Computed values

According to DFT-PBEsol, Sn substituting for Sb in Mg2Pt5Sb (space group Pbam) (1 in 4) has a density of states within about 0.4 eV of the Fermi energy of 0.327 states/eV per atom.
At the PET-OMat-S (machine-learned potential) level, Y3Pt2PdIn2Sn (space group Amm2, No. 38) shows an incompressibility of 94 GPa.
According to DFT-r2SCAN, a vanadium substitutional on molybdenum in HfMoN2 (hafnium molybdenum nitride) (space group P-6m2, No. 187) (12.5% V doping) has a density of states within about 0.4 eV of the Fermi energy of 0.419 states/eV per atom.
At the DFT-HSE06 level, α-BaZrP2O8 (space group C2/m) shows a calculated widest gap in the density of states around EF of 6.160 eV and a calculated energy of the lowest unoccupied state relative to the highest occupied state of 6.160 eV.
According to DFT (LDA), a 2D sheet of 1T-NbTe2 (space group P-3m1, No. 164) (1-layer) has a ΔEf of -0.37 eV atom⁻¹.
At the r2SCAN-L level, a neutral missing sulfur atom (site 2 of 2) in Y4SiSeS2 (space group P2/m, No. 10) (32 atoms per supercell, pure elements as reference) (remark: doubtful: it includes the strain energy of another functional's geometry) shows a ΔEf of 4.61 eV.
According to HSE12, the (010) surface plane of SrSnS2 (strontium tin sulfide) (space group Pmn2_1, No. 31) (11.8 Å thick layer) has an ionisation energy of 3.02 eV.
According to r2SCAN+SOC, the (010) surface plane of Ca2SnSe4 (calcium tin selenide) (space group Pbam, No. 55) (11.7 Å thick layer) has a conduction band minimum below the vacuum level of 4.44 eV.
According to DFT-r2SCAN, Ba2RuO2Se2(010) surface (space group C2/m, No. 12) (6.0 Å thick layer) has a mean NN distance of 2.257 Å, a slab thickness between the outermost nuclei of 4.499 Å and a separation of the closest pair of atoms of 1.841 Å.
At the DFT (LDA) level, a film with its surfaces parallel to the (11-20) planes of Y2CuAs2 (yttrium copper arsenide) (thickness ≈ 8 Å, indices referred to the ordered cell) shows a work function Φ of 3.56 eV.
At the DFT-PBEsol level, the (101) surface plane of GdFe2B2 (gadolinium iron boride) (space group I4/mmm, No. 139) (13.4 Å thick layer) shows a surface energy σ of 2.62 J m-2.
According to DFT-r2SCAN, a phosphorus substitutional on nitrogen (site 2 of 2) in Y5ScN6 (yttrium scandium nitride) (space group C2/m, No. 12) (substitution level 1/24) has a unit-cell edge length a of 5.968 Å, a lattice constant b of 10.34 Å, a c of 5.968 Å, a ⟨dNN⟩ (dopant site, 6-fold coordination) of 2.593 Å and a per-atom volume change ΔV/V0 of 2.322 %.
According to DFT-PBEsol, K4NaLiB2P4 (space group Cm) has an average bond length from Na to its 4 closest atoms of 2.829 Å and an average bond length from Li to its 4 closest atoms of 2.704 Å.
According to r2SCAN+D4, Ag2InBS4(100) surface (space group I-4, No. 82) (11.1 Å thick layer) has a calculated energy band gap of 1.53 eV.
At the DFT-PBEsol level, a neutral Pt vacancy (site 3 of 3) in Ti2RuPt5 (space group Pbam) (32-atom cell, from the pure elements) shows a ΔEf of 2.56 eV.
At the PET-OMat-S (machine-learned potential) level, a neutral missing cobalt atom in Y-Co-In compound YCoIn5 (space group P4/mmm, No. 123) (28 atoms per supercell, pure elements as reference) shows a ΔEf of 0.48 eV.